First-principles data

WCoGe [Pnma]
functional: BLYP
remark: doubtful: it includes the strain energy of another functional's geometry
energy of formation: 0.21 eV per atom

Cu2O3 [Fdd2]
functional: LDA
remark: doubtful: it includes the strain energy of another functional's geometry
energy of formation: -0.70 eV per atom

Tl2TiCl2Br4 [C2/m]
functional: HSE06
energy of formation: -1.32 eV per atom

TaNbRu3 [Cmcm]
functional: PBEsol
energy of formation: -0.15 eV per atom

ordered Ag8Si0.5Ge0.5 [C2/m]
functional: vdW-DF3-opt1
remark: doubtful: it includes the strain energy of another functional's geometry
energy of formation: 0.05 eV per atom

Sc6RuSe2 [P-62m]
functional: PET-OMAD-S (machine-learned potential)
energy of formation: -0.88 eV per atom

Sc4N2O3 [C2/m]
functional: HSE06
energy of formation: -2.82 eV per atom

RuNi4Si10 [R-3m]
functional: PET-OMat-S (machine-learned potential)
energy of formation: -0.35 eV per atom

WMoGe4 [P4/mmm]
functional: HSE06
remark: doubtful: it includes the strain energy of another functional's geometry
energy of formation: -0.06 eV per atom

Hf6N5 [C2/m]
functional: r2SCAN+rVV10
remark: doubtful: it includes the strain energy of another functional's geometry
energy of formation: -1.82 eV per atom

ordered Sb2S0.5Se0.5Te2 [Cm]
functional: LDA
remark: doubtful: it includes the strain energy of another functional's geometry
energy of formation: -0.14 eV per atom

Ti2NiSi2 [P4/mbm]
functional: MACE-MPA-0 (machine-learned potential)
energy of formation: -0.75 eV per atom